Simulation summary

Within r2SCAN, Ni5CaAs3 in Cmcm is found to have a real part of the relative permittivity at 633 nm of -4.4 and an ε2 at 633 nm of 18.